Computed values

[rev-vdW-DF2] Rh(CH2CHCH2)(CO)2 adsorbed on Si-terminated MnP-type RhSi(011) (axes b < a < c) precovered with 3.8 N(CH3)2 per nm², 1.58 nm² cell: shortest Rh–Si bond length between adsorbate and surface = 2.42 Å, shortest adsorbate-surface Rh-Rh bond length = 2.73 Å, shortest C–Si bond length between adsorbate and surface = 1.92 Å, shortest C–Rh bond length between adsorbate and surface = 2.04 Å, max. Rh-C bond length (adsorbate) = 2.32 Å, r_max(C–C), adsorbate-internal bonds = 1.49 Å